Within PBEsol (partly with r²SCAN force constants) + T-matrix and Boltzmann transport, Al on Sn's site in rutile SnO2 [P42/mnm] (neutral, 1 unpaired electron, averaged over directions) (remark: the same calculation in r2SCAN missed its lab check; leaves out scattering by the defect's spin or reorientation; sensitive to a small gap between the defect's levels) is found to have a lattice thermal conductivity at 300 K (1e17 defects/cm³) of 38.3 W/(m K), a lattice thermal conductivity at 300 K (1e18 defects/cm³) of 38.2 W/(m K), a lattice thermal conductivity at 300 K (1e19 defects/cm³) of 36.5 W/(m K), a lattice thermal conductivity at 300 K (1e20 defects/cm³) of 27.0 W/(m K) and a lattice thermal conductivity at 300 K (1e21 defects/cm³) of 11.8 W/(m K).
the aqueous cleavage of the Si-H bond of Si-H on the dimer of a nine-atom cage cut from Si(100) and capped with H (a cluster model of silicon) by acid hydrolysis with H3O⁺ (microsolvated by 3 additional H2O, c(etchant) = 1 mol/L, direct path without an adduct) was studied in ωB97M-V/SMD//B3LYP-D4 (remark: this method missed its lab check; probably too high, as the hydronium must stay beside the bond), where its Gibbs energy barrier at 25 °C (largest rise from the reactants or any minimum reached first) equals 175.3 kJ/mol, its log10 of the Eyring rate per bond in s⁻¹ (25 °C, 1 mol/L of etchant) equals -17.9 and its log10 of the second-order Eyring rate constant per bond in L mol⁻¹ s⁻¹ (25 °C, dilute limit) equals -17.9.
CO-precovered (3.0 nm⁻²), Si-terminated Mo3Si(110) with adsorbed SiH2CH3 (1.35 nm² surface supercell) was studied in RPBE//rev-vdW-DF2 (remark: the same calculation in rev-vdW-DF2 missed its lab check on clean surfaces), where its formation energy (against CH4(g), SiH4(g) and H2(g)) equals -0.45 eV and its change in adsorption energy from the clean surface (positive if weaker) equals -0.04 eV.
a single Zr adatom at a type-A step edge (square microfacet) of Co(0001) was studied in RPBE (remark: the same calculation in r2SCAN+rVV10 missed its lab check on barriers), where its hopping barrier on the upper terrace equals 0.164 eV, its hopping barrier along the step's foot equals 0.171 eV, its barrier for descending the step by a hop, from its upper edge equals 0.680 eV, its Ehrlich-Schwoebel barrier by a hop (descent saddle less terrace saddle) equals 0.934 eV, its barrier for descending the step by exchange, from its upper edge equals 0.303 eV and its Ehrlich-Schwoebel barrier by exchange (descent saddle less terrace saddle) equals 0.558 eV.
Within HISS, an N vacancy with added O near the interface of Si3N4 on the polar faces of GaN (GaN(000-1)/a-Si3N4, N face, interface 2, distance 1.4 Å into a-Si3N4) (remark: one site in one model; a metastable level in HSE06; the same calculation in HSE06 missed its lab check) is found to have a transition level above valence band of GaN (+1/0) of 3.98 eV and a transition level above valence band of GaN (0/-1) of 1.63 eV.
The reaction O-H* + Sn(tBu)(NMe2)3 → O-Sn(tBu)(NMe2)2* + HNMe2 (first ligand exchange) on hydroxylated Al2O3(0001) of the α phase, with 15.3 bridging OH groups per nm² (1.37 nm² surface cell) was studied in r²SCAN+rVV10, where its highest occupied level of the slab (before the step, relative to vacuum) equals -5.57 eV, its lowest unoccupied level of the slab (before the step, relative to vacuum) equals -0.60 eV and its change in the cell's outward dipole (at the transition state, from the surface before the step) equals 0.10 e Å.
An O atom (neighbours Zn at 1.91 Å (which has 4 O), Ga at 1.93 Å (5 O), In at 2.06 Å (5 O); 3.18 Å from the defect) at an O vacancy with one H 2.3 Å away (charge -1; as H on metal; the missing O was bonded to 3 In and 1 Ga; the metals nearest to the vacant site are In at 1.9 Å, In at 1.9 Å, Ga at 2.1 Å, In at 2.6 Å and Ga at 3.6 Å) in InGaZnO4 in the amorphous state was studied in HSE06 ΔSCF on r²SCAN geometries (remark: not checked against measurements; a learned potential made the glass; it may ionize in a larger cell; metals trap two of the electrons, and in HSE06 such forms are almost never as stable as charge +1; without the cell's charged background, about 0.2 eV higher per unit of positive charge), where its core-level O 1s binding-energy shift (relative to its element's mean in the defect-free film) equals -0.49 eV.
Within r²SCAN with a full core hole, an O atom (neighbours Ga at 1.86 Å (which has 4 O), Ga at 1.88 Å (5 O), Ga at 2.20 Å (5 O)) in amorphous In-Ga oxide (In:Ga = 1:5) (defect-free, quenched sample 8, 1 eV broadening, energy scale calibrated to ZnO's measured peak) (remark: not checked against measurements; a learned potential made the glass) is found to have a peak cross-section of the O K-edge absorption (1st of 3 peaks) of 1.44 Mb, a peak cross-section of the O K-edge absorption (2nd of 3 peaks) of 0.74 Mb and a peak cross-section of the O K-edge absorption (3rd of 3 peaks) of 0.49 Mb.
Al(CH3)2Cl* → Al(CH3)Cl* + CH3* on the (110) face of CoAl, Al/Co-terminated, with 3.3 PF3 nm⁻² preadsorbed (0.91 nm² surface supercell) was studied in r²SCAN+rVV10//rev-vdW-DF2 (remark: the same calculation in rev-vdW-DF2 missed its lab check on clean surfaces' barriers; the slab's lower magnetic state isn't used), where its energy of the transition state relative to the gas-phase reactant equals -1.45 eV and its energy of the transition state less that on the clean surface, both relative to the gas equals 0.18 eV.
subsurface B_i beneath Al/Ru-terminated RuAl(110) (1.3 × 10¹⁴ B atoms/cm², most stable position down to a depth of 2.15 Å) was studied in rev-vdW-DF2, where its largest displacement of a host atom equals 1.02 Å and its strain energy of the host lattice equals 1.43 eV.
Within RPBE on r²SCAN geometries, one impact of a neutral 50 eV Ar atom on GaN(0001) partially Cl-terminated, 3 Cl to every 4 top-layer Ga (impinging along the normal 0.1 Å from the top atom (Cl), path 0.13 Å from Cl raised 2.1 Å above the top and 0.40 Å from Ga at the top, 0 K substrate, snapshot at maximum force on the projectile) (remark: not checked against measurements; one trajectory, not a mean) is found to have a potential energy (relative to the slab at rest and the projectile far away) of 26.18 eV.
A Ti atom (bonded to 4 O at 1.75 to 2.09 Å and 2 N at 2.13 to 2.27 Å; bonded to the added O; 1.2 Å outside the electrode's outer plane) at interstitial O (2.5 Å into the monoclinic ZrO2(010) from the electrode's outer plane) in a stack of monoclinic ZrO2(010) sandwiched between TiN(001) electrodes with an excess of 5.5 O atoms/nm² was studied in LAK ΔSCF on r²SCAN geometries (remark: atoms' shifts narrowly missed their lab check; one small model of the interface; includes a wider rearrangement of the stack; atoms move off their sites), where its core-level Ti 2p3/2 binding energy (from the Fermi level, calibrated to one measured line) equals 456.30 eV and its core-level Ti 2p binding-energy shift (relative to the mean line inside the electrode without the defect) equals 1.38 eV.